Relaxed structures from a DFT study of these cases:
- a 2-atom Mg cluster on TiN(111), with a full layer of NH in the places of the next N
- a single Mg adatom on TiN(111), with a full layer of NH in the places of the next N
- a 3-atom Mg cluster on TiN(111), with a full layer of NH in the places of the next N
- a 4-atom Mg cluster on TiN(111), with a full layer of NH in the places of the next N

They can include metastable forms and reference structures, such as a clean host or a free molecule. Learned potentials proposed many of the starting structures, and made any amorphous part.

A slab (H12Mg2N48O12Ti48), relaxed in PBEsol with the first 48 atoms held:
122
Lattice="10.3475 0 0 -5.1737 8.9612 0 0 0 28.9" pbc="T T F"
O 1.725 0 2
O 6.898 0 2
O -0.862 1.494 2
O 4.311 1.494 2
O 1.725 2.987 2
O 6.898 2.987 2
O -0.862 4.481 2
O 4.311 4.481 2
O -3.449 5.974 2
O 1.725 5.974 2
O -0.862 7.468 2
O 4.311 7.468 2
Ti 3.449 0 2.95
Ti 8.623 0 2.95
Ti 0.862 1.494 2.95
Ti 6.036 1.494 2.95
Ti -1.725 2.987 2.95
Ti 3.449 2.987 2.95
Ti 0.862 4.481 2.95
Ti 6.036 4.481 2.95
Ti -1.725 5.974 2.95
Ti 3.449 5.974 2.95
Ti -4.312 7.468 2.95
Ti 0.862 7.468 2.95
N 0 0 4.17
N 5.174 0 4.17
N 2.587 1.494 4.17
N 7.761 1.494 4.17
N 0 2.987 4.17
N 5.174 2.987 4.17
N -2.587 4.481 4.17
N 2.587 4.481 4.17
N 0 5.974 4.17
N 5.174 5.974 4.17
N -2.587 7.468 4.17
N 2.587 7.468 4.17
Ti 1.725 0 5.389
Ti 6.898 0 5.389
Ti -0.862 1.494 5.389
Ti 4.311 1.494 5.389
Ti 1.725 2.987 5.389
Ti 6.898 2.987 5.389
Ti -0.862 4.481 5.389
Ti 4.311 4.481 5.389
Ti -3.449 5.974 5.389
Ti 1.725 5.974 5.389
Ti -0.862 7.468 5.389
Ti 4.311 7.468 5.389
N 3.45 0.002 6.603
N 8.627 0 6.595
N 0.861 1.498 6.597
N 6.038 1.49 6.596
N 3.445 2.987 6.596
N 8.621 2.987 6.594
N 0.86 4.484 6.595
N 6.033 4.476 6.596
N -1.725 5.975 6.6
N 3.45 5.973 6.594
N -4.31 7.468 6.6
N 0.866 7.468 6.597
Ti 0.013 0.007 7.823
Ti 2.572 1.497 7.824
Ti 7.766 1.491 7.811
Ti -0.008 2.997 7.815
Ti 5.166 2.975 7.808
Ti 2.582 4.484 7.811
Ti 7.752 4.473 7.811
Ti -0.001 5.989 7.823
Ti 5.172 5.963 7.811
Ti -2.584 7.473 7.831
Ti 2.599 7.466 7.814
Ti 0.01 8.95 7.824
N 1.72 0.008 9.035
N -0.857 1.5 9.019
N 4.304 1.481 9.013
N 1.716 2.995 9.018
N 6.894 2.982 9.016
N -0.864 4.483 9.011
N 4.309 4.474 9.016
N 1.727 5.982 9.019
N 6.897 5.972 9.012
N -0.853 7.468 9.035
N 4.315 7.468 9.011
N 1.736 8.958 9.018
Ti 3.461 0.021 10.184
Ti 8.601 0.009 10.204
Ti 0.848 1.525 10.239
Ti 6.049 1.514 10.202
Ti -1.721 2.987 10.227
Ti 3.461 3.008 10.202
Ti 0.881 4.466 10.204
Ti 6.039 4.487 10.236
Ti -1.706 5.937 10.19
Ti 3.448 5.977 10.227
Ti 0.897 7.471 10.239
Ti 5.994 7.466 10.19
N 7.759 1.494 11.318
N -0.004 3.011 11.328
N 5.167 2.976 11.318
N -2.591 4.49 11.323
N 2.588 4.479 11.318
N 5.184 5.976 11.323
N 2.609 7.476 11.328
N 0.038 0.002 11.424
N 2.582 1.47 11.395
N -0.018 6.008 11.424
N -2.606 7.435 11.434
N -0.018 8.946 11.395
H -3.056 6.656 11.956
H 5.396 0.593 12.197
H 2.989 1.983 12.197
H 0.306 5.389 12.185
H 4.514 8.933 12.185
H 7.743 1.536 12.341
H 5.219 3.066 12.337
H -2.54 4.412 12.343
H 2.632 4.486 12.341
H 5.091 5.981 12.343
H -0.008 2.966 12.351
H 2.573 7.45 12.351
Mg 1.753 0.008 12.626
Mg -0.869 7.496 12.626

A slab (H12Mg2N48O12Ti48, net moment 0.6 μB), relaxed in RPBE with the first 48 atoms held:
122
Lattice="10.3475 0 0 -5.1737 8.9612 0 0 0 28.9" pbc="T T F"
O 1.725 0 2
O 6.898 0 2
O -0.862 1.494 2
O 4.311 1.494 2
O 1.725 2.987 2
O 6.898 2.987 2
O -0.862 4.481 2
O 4.311 4.481 2
O -3.449 5.974 2
O 1.725 5.974 2
O -0.862 7.468 2
O 4.311 7.468 2
Ti 3.449 0 2.95
Ti 8.623 0 2.95
Ti 0.862 1.494 2.95
Ti 6.036 1.494 2.95
Ti -1.725 2.987 2.95
Ti 3.449 2.987 2.95
Ti 0.862 4.481 2.95
Ti 6.036 4.481 2.95
Ti -1.725 5.974 2.95
Ti 3.449 5.974 2.95
Ti -4.312 7.468 2.95
Ti 0.862 7.468 2.95
N 0 0 4.17
N 5.174 0 4.17
N 2.587 1.494 4.17
N 7.761 1.494 4.17
N 0 2.987 4.17
N 5.174 2.987 4.17
N -2.587 4.481 4.17
N 2.587 4.481 4.17
N 0 5.974 4.17
N 5.174 5.974 4.17
N -2.587 7.468 4.17
N 2.587 7.468 4.17
Ti 1.725 0 5.389
Ti 6.898 0 5.389
Ti -0.862 1.494 5.389
Ti 4.311 1.494 5.389
Ti 1.725 2.987 5.389
Ti 6.898 2.987 5.389
Ti -0.862 4.481 5.389
Ti 4.311 4.481 5.389
Ti -3.449 5.974 5.389
Ti 1.725 5.974 5.389
Ti -0.862 7.468 5.389
Ti 4.311 7.468 5.389
N 3.452 0.002 6.639
N 8.623 0 6.644
N 0.863 1.494 6.644
N 6.041 1.494 6.641
N -1.725 2.988 6.644
N 3.452 2.986 6.639
N 0.86 4.476 6.641
N 6.036 4.484 6.639
N -1.728 5.976 6.639
N 3.446 5.972 6.639
N -4.314 7.473 6.641
N 0.862 7.464 6.639
Ti -0.006 0.011 7.902
Ti 2.597 1.494 7.888
Ti 7.773 1.494 7.902
Ti -0.006 2.977 7.902
Ti 5.182 2.991 7.881
Ti -2.592 4.49 7.888
Ti 2.586 4.471 7.881
Ti -0.008 5.969 7.881
Ti 5.166 5.98 7.881
Ti -2.588 7.477 7.881
Ti 2.582 7.459 7.888
Ti 0.008 8.958 7.881
N 1.726 0.006 9.122
N 4.32 1.494 9.12
N 1.726 2.981 9.122
N 6.903 2.992 9.122
N -0.868 4.479 9.122
N 4.311 4.481 9.119
N -3.453 5.981 9.12
N 1.721 5.967 9.12
N -0.862 7.468 9.119
N 4.305 7.469 9.122
N 1.729 8.957 9.122
N -0.862 1.494 9.157
Ti 6.017 1.494 10.333
Ti 0.872 4.498 10.333
Ti -4.302 7.451 10.333
Ti 0.895 1.494 10.367
Ti -1.741 3.016 10.367
Ti 3.447 2.991 10.37
Ti 6.034 4.477 10.37
Ti -1.72 5.974 10.37
Ti 3.454 5.975 10.37
Ti 0.86 7.472 10.37
Ti 3.433 8.933 10.367
Ti -1.727 8.957 10.37
N 5.178 0.003 11.471
N 2.601 1.494 11.482
N 5.178 2.984 11.471
N -2.594 4.493 11.482
N 2.582 4.479 11.471
N 0.001 5.97 11.471
N 5.175 5.979 11.471
N -2.591 7.47 11.471
N 2.58 7.455 11.482
N -0.006 0.011 11.566
N 7.773 1.494 11.566
N -0.006 2.977 11.566
H 7.145 1.494 12.379
H 0.308 3.52 12.379
H -4.866 8.428 12.38
H 2.615 1.494 12.502
H 5.138 2.992 12.491
H -2.601 4.505 12.502
H 2.609 4.51 12.491
H 5.188 5.941 12.491
H 0.014 6.008 12.491
H -2.565 7.439 12.491
H 2.573 7.444 12.502
H -0.036 8.956 12.491
Mg -0.862 1.494 12.779
Mg 9.484 1.493 15.922

A slab (H12Mg2N48O12Ti48, net moment 0.6 μB), relaxed in PBEsol with the first 48 atoms held:
122
Lattice="10.3475 0 0 -5.1737 8.9612 0 0 0 28.9" pbc="T T F"
O 1.725 0 2
O 6.898 0 2
O -0.862 1.494 2
O 4.311 1.494 2
O 1.725 2.987 2
O 6.898 2.987 2
O -0.862 4.481 2
O 4.311 4.481 2
O -3.449 5.974 2
O 1.725 5.974 2
O -0.862 7.468 2
O 4.311 7.468 2
Ti 3.449 0 2.95
Ti 8.623 0 2.95
Ti 0.862 1.494 2.95
Ti 6.036 1.494 2.95
Ti -1.725 2.987 2.95
Ti 3.449 2.987 2.95
Ti 0.862 4.481 2.95
Ti 6.036 4.481 2.95
Ti -1.725 5.974 2.95
Ti 3.449 5.974 2.95
Ti -4.312 7.468 2.95
Ti 0.862 7.468 2.95
N 0 0 4.17
N 5.174 0 4.17
N 2.587 1.494 4.17
N 7.761 1.494 4.17
N 0 2.987 4.17
N 5.174 2.987 4.17
N -2.587 4.481 4.17
N 2.587 4.481 4.17
N 0 5.974 4.17
N 5.174 5.974 4.17
N -2.587 7.468 4.17
N 2.587 7.468 4.17
Ti 1.725 0 5.389
Ti 6.898 0 5.389
Ti -0.862 1.494 5.389
Ti 4.311 1.494 5.389
Ti 1.725 2.987 5.389
Ti 6.898 2.987 5.389
Ti -0.862 4.481 5.389
Ti 4.311 4.481 5.389
Ti -3.449 5.974 5.389
Ti 1.725 5.974 5.389
Ti -0.862 7.468 5.389
Ti 4.311 7.468 5.389
N 3.452 0.002 6.592
N 8.622 -0.001 6.598
N 0.863 1.494 6.598
N 6.041 1.494 6.595
N -1.725 2.988 6.598
N 3.452 2.986 6.592
N 0.86 4.477 6.595
N 6.036 4.484 6.592
N -1.727 5.976 6.592
N 3.446 5.973 6.593
N -4.314 7.472 6.595
N 0.862 7.465 6.592
Ti -0.005 0.009 7.822
Ti 2.597 1.494 7.81
Ti 7.771 1.494 7.822
Ti -0.005 2.978 7.822
Ti 5.181 2.991 7.804
Ti -2.592 4.489 7.81
Ti 2.587 4.473 7.804
Ti -0.007 5.97 7.804
Ti 5.167 5.978 7.804
Ti -2.587 7.476 7.804
Ti 2.582 7.459 7.81
Ti 0.007 8.958 7.804
N 1.728 0.004 9.014
N -0.862 1.494 9.046
N 4.318 1.494 9.013
N 1.728 2.983 9.014
N 6.9 2.992 9.014
N -0.867 4.481 9.014
N 4.312 4.481 9.015
N -3.453 5.98 9.013
N 1.721 5.968 9.013
N -0.862 7.468 9.015
N 4.306 7.467 9.014
N 1.727 8.957 9.014
Ti 0.898 1.494 10.22
Ti 6.015 1.494 10.194
Ti -1.743 3.018 10.22
Ti 3.447 2.991 10.231
Ti 0.873 4.499 10.194
Ti 6.034 4.477 10.231
Ti -1.72 5.974 10.231
Ti 3.454 5.974 10.232
Ti -4.301 7.45 10.194
Ti 0.86 7.472 10.231
Ti 3.431 8.93 10.219
Ti -1.727 8.957 10.231
N 5.178 0.005 11.309
N 2.598 1.494 11.318
N 5.178 2.983 11.309
N -2.593 4.491 11.318
N 2.581 4.479 11.309
N 0.002 5.968 11.309
N 5.175 5.98 11.309
N -2.593 7.47 11.309
N 2.581 7.458 11.318
N -0.007 0.011 11.389
N 7.774 1.494 11.389
N -0.007 2.976 11.389
H 7.135 1.494 12.203
H 0.313 3.529 12.203
H -4.861 8.419 12.203
H 2.603 1.494 12.341
H 5.135 2.991 12.332
H -2.595 4.495 12.341
H 2.61 4.513 12.332
H 5.19 5.938 12.332
H 0.016 6.011 12.332
H -2.564 7.436 12.332
H 2.579 7.454 12.341
H -0.039 8.957 12.332
Mg -0.862 1.494 12.562
Mg 9.484 1.493 15.636

A slab (H12Mg3N48O12Ti48), relaxed in r2SCAN+rVV10 with the first 48 atoms held:
123
Lattice="10.3475 0 0 -5.1737 8.9612 0 0 0 28.9" pbc="T T F"
O 1.725 0 2
O 6.898 0 2
O -0.862 1.494 2
O 4.311 1.494 2
O 1.725 2.987 2
O 6.898 2.987 2
O -0.862 4.481 2
O 4.311 4.481 2
O -3.449 5.974 2
O 1.725 5.974 2
O -0.862 7.468 2
O 4.311 7.468 2
Ti 3.449 0 2.95
Ti 8.623 0 2.95
Ti 0.862 1.494 2.95
Ti 6.036 1.494 2.95
Ti -1.725 2.987 2.95
Ti 3.449 2.987 2.95
Ti 0.862 4.481 2.95
Ti 6.036 4.481 2.95
Ti -1.725 5.974 2.95
Ti 3.449 5.974 2.95
Ti -4.312 7.468 2.95
Ti 0.862 7.468 2.95
N 0 0 4.17
N 5.174 0 4.17
N 2.587 1.494 4.17
N 7.761 1.494 4.17
N 0 2.987 4.17
N 5.174 2.987 4.17
N -2.587 4.481 4.17
N 2.587 4.481 4.17
N 0 5.974 4.17
N 5.174 5.974 4.17
N -2.587 7.468 4.17
N 2.587 7.468 4.17
Ti 1.725 0 5.389
Ti 6.898 0 5.389
Ti -0.862 1.494 5.389
Ti 4.311 1.494 5.389
Ti 1.725 2.987 5.389
Ti 6.898 2.987 5.389
Ti -0.862 4.481 5.389
Ti 4.311 4.481 5.389
Ti -3.449 5.974 5.389
Ti 1.725 5.974 5.389
Ti -0.862 7.468 5.389
Ti 4.311 7.468 5.389
N 3.449 0 6.622
N 8.633 0 6.612
N 0.864 1.498 6.614
N 6.039 1.49 6.614
N -1.725 2.987 6.608
N 3.445 2.988 6.614
N 0.858 4.489 6.612
N 6.031 4.472 6.612
N -1.729 5.973 6.614
N 3.449 5.974 6.608
N -4.31 7.463 6.614
N 0.865 7.471 6.614
Ti 0.024 0 7.845
Ti 7.778 1.488 7.837
Ti -0.005 3.005 7.837
Ti 5.162 2.966 7.845
Ti 2.574 4.493 7.837
Ti 7.747 4.467 7.837
Ti -0.012 5.995 7.845
Ti 5.169 5.956 7.837
Ti 2.604 7.472 7.837
Ti 5.181 0 7.866
Ti 2.583 1.5 7.866
Ti -2.591 7.461 7.866
N -0.859 1.493 9.047
N 6.896 2.984 9.047
N -0.863 4.484 9.047
N 4.31 4.477 9.047
N 1.722 5.977 9.047
N 4.315 7.469 9.047
N 1.731 0 9.075
N 6.903 0 9.056
N 4.308 1.488 9.075
N 1.722 2.991 9.056
N 6.896 5.97 9.056
N -0.866 7.473 9.075
Ti 3.449 0 10.201
Ti 0.81 1.499 10.241
Ti 6.067 1.536 10.242
Ti 3.47 3.035 10.242
Ti -1.703 5.926 10.241
Ti 0.893 7.425 10.241
Ti 5.984 7.462 10.242
Ti 8.59 0 10.257
Ti -1.724 2.987 10.261
Ti 0.879 4.452 10.257
Ti 6.052 4.509 10.258
Ti 3.449 5.974 10.261
N 7.764 1.488 11.378
N 0.003 2.993 11.378
N 2.58 4.481 11.378
N 7.754 4.481 11.378
N 5.177 5.968 11.378
N 2.59 7.474 11.378
N 0.037 0 11.492
N 5.193 0 11.537
N 2.577 1.51 11.537
N 5.155 2.955 11.492
N -0.019 6.007 11.492
N -2.596 7.451 11.537
H 2.12 2.301 12.008
H -3.053 6.66 12.007
H 0.933 8.96 12.007
H 9.675 0 12.231
H 5.508 3.57 12.231
H 0.335 5.391 12.23
H 7.791 1.595 12.39
H -0.104 2.963 12.389
H -2.514 4.404 12.389
H 2.66 4.558 12.389
H 5.071 5.999 12.39
H 2.618 7.366 12.389
Mg 1.725 0 12.696
Mg 4.311 1.493 12.695
Mg -0.863 7.468 12.696

A slab (H12Mg3N48O12Ti48), relaxed in r2SCAN+rVV10 with the first 48 atoms held:
123
Lattice="10.3475 0 0 -5.1737 8.9612 0 0 0 28.9" pbc="T T F"
O 1.725 0 2
O 6.898 0 2
O -0.862 1.494 2
O 4.311 1.494 2
O 1.725 2.987 2
O 6.898 2.987 2
O -0.862 4.481 2
O 4.311 4.481 2
O -3.449 5.974 2
O 1.725 5.974 2
O -0.862 7.468 2
O 4.311 7.468 2
Ti 3.449 0 2.95
Ti 8.623 0 2.95
Ti 0.862 1.494 2.95
Ti 6.036 1.494 2.95
Ti -1.725 2.987 2.95
Ti 3.449 2.987 2.95
Ti 0.862 4.481 2.95
Ti 6.036 4.481 2.95
Ti -1.725 5.974 2.95
Ti 3.449 5.974 2.95
Ti -4.312 7.468 2.95
Ti 0.862 7.468 2.95
N 0 0 4.17
N 5.174 0 4.17
N 2.587 1.494 4.17
N 7.761 1.494 4.17
N 0 2.987 4.17
N 5.174 2.987 4.17
N -2.587 4.481 4.17
N 2.587 4.481 4.17
N 0 5.974 4.17
N 5.174 5.974 4.17
N -2.587 7.468 4.17
N 2.587 7.468 4.17
Ti 1.725 0 5.389
Ti 6.898 0 5.389
Ti -0.862 1.494 5.389
Ti 4.311 1.494 5.389
Ti 1.725 2.987 5.389
Ti 6.898 2.987 5.389
Ti -0.862 4.481 5.389
Ti 4.311 4.481 5.389
Ti -3.449 5.974 5.389
Ti 1.725 5.974 5.389
Ti -0.862 7.468 5.389
Ti 4.311 7.468 5.389
N 3.447 0 6.607
N 8.621 0.002 6.609
N 0.863 1.496 6.611
N 6.041 1.493 6.611
N -1.719 2.987 6.615
N 3.454 2.987 6.611
N 0.863 4.479 6.611
N 6.041 4.482 6.611
N -1.727 5.973 6.609
N 3.447 5.974 6.607
N 0.857 7.465 6.605
N 6.03 7.47 6.605
Ti 10.341 -0.001 7.834
Ti 2.584 1.499 7.839
Ti 7.767 1.503 7.849
Ti 5.203 2.988 7.843
Ti -2.58 4.472 7.849
Ti 2.584 4.476 7.839
Ti -0.007 5.976 7.833
Ti 5.169 5.981 7.827
Ti -2.599 7.465 7.825
Ti 2.575 7.47 7.825
Ti -0.005 8.955 7.828
Ti 0.025 2.988 7.858
N 1.718 0.001 9.046
N 6.895 -0.001 9.046
N 4.319 1.491 9.034
N 4.319 4.484 9.034
N 1.718 5.974 9.047
N 6.895 5.976 9.046
N -0.869 7.464 9.047
N 4.304 7.472 9.048
N -0.857 1.499 9.055
N 1.727 2.988 9.075
N 6.911 2.988 9.079
N -0.856 4.477 9.055
Ti 3.461 2.988 10.204
Ti -1.716 5.988 10.248
Ti 3.459 5.991 10.238
Ti -1.715 8.947 10.237
Ti 3.457 8.951 10.248
Ti 0.848 1.467 10.283
Ti 6.025 1.462 10.264
Ti -1.712 2.988 10.259
Ti 0.848 4.511 10.283
Ti 6.025 4.515 10.263
Ti -4.305 7.473 10.281
Ti 0.869 7.467 10.281
N 2.592 1.509 11.413
N 5.19 2.988 11.379
N 2.593 4.466 11.413
N -0.013 5.982 11.37
N 5.159 5.979 11.359
N -2.587 7.469 11.354
N 2.587 7.468 11.354
N -0.015 8.958 11.36
N 5.161 8.955 11.37
N 7.742 1.522 11.457
N 0.051 2.988 11.475
N 7.742 4.454 11.457
H 2.908 1.006 12.247
H 4.582 2.981 12.205
H 2.913 4.966 12.247
H 8.03 0.964 12.266
H -0.544 2.986 12.307
H -2.314 5.009 12.265
H 0.011 6.018 12.385
H 5.197 6.008 12.375
H -2.566 7.48 12.37
H 2.608 7.453 12.37
H 0.02 8.928 12.376
H 5.184 8.916 12.385
Mg 1.804 2.988 12.683
Mg 6.821 2.989 12.69
Mg 4.333 2.91 14.585

A slab (H12Mg3N48O12Ti48), relaxed in RPBE with the first 48 atoms held:
123
Lattice="10.3475 0 0 -5.1737 8.9612 0 0 0 28.9" pbc="T T F"
O 1.725 0 2
O 6.898 0 2
O -0.862 1.494 2
O 4.311 1.494 2
O 1.725 2.987 2
O 6.898 2.987 2
O -0.862 4.481 2
O 4.311 4.481 2
O -3.449 5.974 2
O 1.725 5.974 2
O -0.862 7.468 2
O 4.311 7.468 2
Ti 3.449 0 2.95
Ti 8.623 0 2.95
Ti 0.862 1.494 2.95
Ti 6.036 1.494 2.95
Ti -1.725 2.987 2.95
Ti 3.449 2.987 2.95
Ti 0.862 4.481 2.95
Ti 6.036 4.481 2.95
Ti -1.725 5.974 2.95
Ti 3.449 5.974 2.95
Ti -4.312 7.468 2.95
Ti 0.862 7.468 2.95
N 0 0 4.17
N 5.174 0 4.17
N 2.587 1.494 4.17
N 7.761 1.494 4.17
N 0 2.987 4.17
N 5.174 2.987 4.17
N -2.587 4.481 4.17
N 2.587 4.481 4.17
N 0 5.974 4.17
N 5.174 5.974 4.17
N -2.587 7.468 4.17
N 2.587 7.468 4.17
Ti 1.725 0 5.389
Ti 6.898 0 5.389
Ti -0.862 1.494 5.389
Ti 4.311 1.494 5.389
Ti 1.725 2.987 5.389
Ti 6.898 2.987 5.389
Ti -0.862 4.481 5.389
Ti 4.311 4.481 5.389
Ti -3.449 5.974 5.389
Ti 1.725 5.974 5.389
Ti -0.862 7.468 5.389
Ti 4.311 7.468 5.389
N 8.632 0 6.644
N 0.865 1.497 6.646
N 6.038 1.49 6.646
N -1.725 2.987 6.64
N 3.445 2.987 6.646
N 0.858 4.489 6.644
N 6.032 4.473 6.644
N -1.729 5.975 6.646
N 3.449 5.974 6.64
N -4.309 7.464 6.646
N 0.864 7.472 6.646
N 3.449 0 6.654
Ti 0.025 0 7.898
Ti 5.183 0 7.92
Ti 2.582 1.501 7.92
Ti 7.779 1.489 7.889
Ti -0.005 3.005 7.889
Ti 5.161 2.966 7.898
Ti 2.574 4.494 7.889
Ti 7.747 4.467 7.889
Ti -0.013 5.996 7.898
Ti 5.169 5.956 7.889
Ti -2.591 7.46 7.92
Ti 2.605 7.473 7.889
N 6.9 0 9.129
N -0.858 1.492 9.117
N 1.724 2.989 9.129
N 6.894 2.984 9.117
N -0.863 4.486 9.117
N 4.311 4.476 9.117
N 1.72 5.977 9.117
N 6.897 5.973 9.129
N 4.316 7.47 9.117
N 1.735 0 9.151
N 4.306 1.485 9.151
N -0.867 7.476 9.151
Ti 3.449 0 10.302
Ti 8.584 0 10.347
Ti 0.808 1.494 10.339
Ti 6.064 1.541 10.339
Ti -1.725 2.987 10.344
Ti 3.476 3.035 10.339
Ti 0.882 4.447 10.347
Ti 6.056 4.515 10.347
Ti -1.698 5.926 10.339
Ti 3.449 5.974 10.344
Ti 0.89 7.421 10.339
Ti 5.981 7.467 10.339
N 7.764 1.491 11.493
N 0.001 2.991 11.493
N 2.583 4.482 11.493
N 7.756 4.48 11.493
N 5.175 5.97 11.493
N 2.59 7.471 11.493
N 0.028 0 11.618
N 5.16 2.963 11.618
N -0.014 5.998 11.618
N 5.198 0 11.669
N 2.575 1.515 11.669
N -2.599 7.447 11.669
H 6.13 0 12.116
H 2.109 2.322 12.116
H -3.065 6.64 12.116
H 9.655 0 12.352
H 5.52 3.587 12.353
H 0.346 5.374 12.352
H 7.795 1.599 12.51
H -0.108 2.963 12.51
H -2.512 4.399 12.51
H 2.662 4.563 12.51
H 5.066 5.998 12.51
H 2.621 7.362 12.51
Mg 1.718 0 12.86
Mg 4.315 1.5 12.86
Mg -0.859 7.462 12.86

A slab (H12Mg3N48O12Ti48), relaxed in PBEsol with the first 48 atoms held:
123
Lattice="10.3475 0 0 -5.1737 8.9612 0 0 0 28.9" pbc="T T F"
O 1.725 0 2
O 6.898 0 2
O -0.862 1.494 2
O 4.311 1.494 2
O 1.725 2.987 2
O 6.898 2.987 2
O -0.862 4.481 2
O 4.311 4.481 2
O -3.449 5.974 2
O 1.725 5.974 2
O -0.862 7.468 2
O 4.311 7.468 2
Ti 3.449 0 2.95
Ti 8.623 0 2.95
Ti 0.862 1.494 2.95
Ti 6.036 1.494 2.95
Ti -1.725 2.987 2.95
Ti 3.449 2.987 2.95
Ti 0.862 4.481 2.95
Ti 6.036 4.481 2.95
Ti -1.725 5.974 2.95
Ti 3.449 5.974 2.95
Ti -4.312 7.468 2.95
Ti 0.862 7.468 2.95
N 0 0 4.17
N 5.174 0 4.17
N 2.587 1.494 4.17
N 7.761 1.494 4.17
N 0 2.987 4.17
N 5.174 2.987 4.17
N -2.587 4.481 4.17
N 2.587 4.481 4.17
N 0 5.974 4.17
N 5.174 5.974 4.17
N -2.587 7.468 4.17
N 2.587 7.468 4.17
Ti 1.725 0 5.389
Ti 6.898 0 5.389
Ti -0.862 1.494 5.389
Ti 4.311 1.494 5.389
Ti 1.725 2.987 5.389
Ti 6.898 2.987 5.389
Ti -0.862 4.481 5.389
Ti 4.311 4.481 5.389
Ti -3.449 5.974 5.389
Ti 1.725 5.974 5.389
Ti -0.862 7.468 5.389
Ti 4.311 7.468 5.389
N 3.449 0 6.609
N 8.631 0 6.6
N 0.864 1.497 6.602
N 6.038 1.49 6.602
N -1.725 2.987 6.596
N 3.445 2.987 6.602
N 0.858 4.488 6.6
N 6.032 4.474 6.6
N -1.728 5.974 6.602
N 3.449 5.974 6.596
N -4.31 7.465 6.602
N 0.864 7.471 6.602
Ti 0.021 0 7.824
Ti 5.181 0 7.844
Ti 2.583 1.5 7.844
Ti 7.777 1.49 7.817
Ti -0.005 3.003 7.817
Ti 5.163 2.969 7.824
Ti 2.575 4.493 7.817
Ti 7.749 4.469 7.817
Ti -0.011 5.992 7.824
Ti 5.169 5.958 7.817
Ti -2.591 7.461 7.844
Ti 2.603 7.472 7.817
N 1.732 0 9.041
N 6.901 0 9.023
N -0.861 1.492 9.014
N 4.308 1.487 9.041
N 1.723 2.99 9.023
N 6.897 2.987 9.014
N -0.862 4.482 9.014
N 4.312 4.479 9.014
N 1.723 5.974 9.014
N 6.897 5.972 9.023
N -0.866 7.474 9.041
N 4.312 7.469 9.014
Ti 3.449 0 10.164
Ti 8.586 0 10.213
Ti 0.808 1.498 10.196
Ti 6.067 1.539 10.196
Ti -1.724 2.987 10.216
Ti 3.473 3.037 10.196
Ti 0.881 4.449 10.213
Ti 6.054 4.513 10.213
Ti -1.701 5.925 10.196
Ti 3.449 5.974 10.216
Ti 0.893 7.423 10.196
Ti 5.981 7.464 10.196
N 7.76 1.487 11.337
N 0.006 2.99 11.337
N 2.582 4.477 11.337
N 7.755 4.485 11.337
N 5.179 5.972 11.337
N 2.586 7.474 11.337
N 0.03 0 11.441
N 5.159 2.961 11.441
N -0.015 6 11.441
N 5.197 0 11.481
N 2.576 1.514 11.481
N -2.598 7.448 11.481
H 6.136 -0.001 11.934
H 2.106 2.327 11.934
H -3.068 6.634 11.933
H 9.656 0 12.184
H 5.518 3.586 12.184
H 0.345 5.375 12.184
H 7.784 1.601 12.356
H -0.105 2.954 12.356
H -2.506 4.407 12.356
H 2.668 4.555 12.356
H 5.069 6.008 12.356
H 2.61 7.36 12.356
Mg 1.725 0 12.641
Mg 4.311 1.493 12.641
Mg -0.863 7.468 12.641
